Within r2SCAN+rVV10, Fe2VS4 (#9) is found to have a largest atomic magnetic moment of 3.43 μ_B, a magnetization of 0.00 T and an energy change from FM to the most stable non-FM ordering of -183 meV per magnetic atom.
Within DFT (r2SCAN), Li2Ti3O6 (#5) (remark: the magnetic order is undecided) is found to have a largest atomic magnetic moment of 0.18 μ_B, a magnetization of 0.00 T, an absolute value of the spin polarization at EF of 0.0 % and an energy change from FM to the most stable non-FM ordering of -0.6 meV per magnetic atom.